[r2SCAN] URuB4 in Cmmm, (010) surface, 14.0 Å film: WF = 3.12 eV
[r²SCAN+SOC] Mg3La4Y in P4/mmm, (110) surface, 13.6 Å film: WF = 3.03 eV
[MS-PBEl] Pt2AgTe3 in P-3m1, (0001) surface, 15.5 Å film: WF = 4.53 eV
[vdW-DF-C09] CoCu2Al8 in C2/m, (001) surface, 5.0 Å film: WF = 3.94 eV
[PBEsol] Pd3Au3Ag in P6_3/m, (0001) surface, 11.7 Å film: WF = 5.37 eV
[HISS] TaPt2 in Pnma, (001) surface, 17.0 Å film: WF = 4.10 eV
[r2SCAN] ScHfIr2 in P4/mmm, (110) surface, 11.0 Å film: WF = 4.27 eV
[r2SCAN] Sc2HfIn3 in P4/mmm, (110) surface, 6.7 Å film: WF = 3.92 eV
[HSE06] ZrTi4Ir in C2/m, (010) surface, 6.7 Å film: WF = 4.22 eV
[MS-PBEl] BaLaAl2Ge2 in P-3m1, (11-20) surface, 8.6 Å film: WF = 3.49 eV
[rVV10] UAs in Fm-3m, (001) surface, 17.1 Å film: WF = 3.91 eV
[r2SCAN] Sn6SSe5 in C2/m, (010) surface, 18.9 Å film: WF = 4.16 eV
[r²SCAN+rVV10] NiTeS, neutral Va_S defect in a sheet, 36-atom cell (remark: doubtful): WF = 4.50 eV
[PBEsol] CaCuPtGe2 in I-4m2, (100) surface, 4.2 Å film: WF = 3.88 eV
[rev-vdW-DF2] Ti2Se in C2/m, (110) surface, 9.8 Å film: WF = 3.77 eV
[r2SCAN] Ru2Co3Ni2 in R3m, (11-20) surface, 6.4 Å film: WF = 4.43 eV
[HSE12s] La3Mn2N5 in Immm, (010) surface, 7.5 Å film (remark: not the ground state; doubtful: this k-mesh is coarse for a metal): WF = 3.12 eV
[HISS] BaAg3Sb2 in C2/m, (110) surface, 13.2 Å film: WF = 3.58 eV
[r²SCAN+rVV10] Fe2Ir in C2/m, (001) surface, 17.5 Å film: WF = 4.84 eV
[EV93] CaPd4In2, slab model of the (100) surface, about 8 Å thick (on the ordered crystal's own axes): WF = 3.70 eV
[optPBE-vdW] W5As4 in I4/m, (110) surface, 13.6 Å film: WF = 4.32 eV
[rVV10] TaRu3Al2 in P4/mmm, (110) surface, 4.3 Å film: WF = 4.83 eV
[rVV10] IrNiSe4 in C2/m, sheet, 2 layers: WF = 5.43 eV
[r2SCAN] FeNbGe2 in P4/nmm, (100) surface, 7.2 Å film (remark: doubtful): WF = 4.44 eV
[r2SCAN] La4N2O, slab model of the (11-20) surface, about 9 Å thick (on the ordered crystal's own axes), with Gd for the outermost La (remark: doubtful: the cell isn't fully relaxed): WF = 2.75 eV
[r2SCAN] RhZnSn in F-43m, (110) surface, 10.7 Å film: WF = 4.43 eV
[r²SCAN+SOC] Ba4AgGe in C2/c, (001) surface, 9.2 Å film: WF = 2.25 eV
[PBEsol] ZrAuGa in P63mc, (11-20) surface, 8.7 Å film: WF = 4.58 eV
[r2SCAN] MoFeRhNi in I-4m2, (100) surface, 9.1 Å film (remark: doubtful): WF = 4.56 eV
[HSE06] LaYPt2 in Amm2, (110) surface, 10.2 Å film: WF = 3.02 eV
[HISS] Fe2Zr3Si4 in C2/m, (010) surface, 5.8 Å film: WF = 4.36 eV
[r2SCAN] Ag2Sn in I4/mmm, (100) surface, 5.5 Å film: WF = 3.97 eV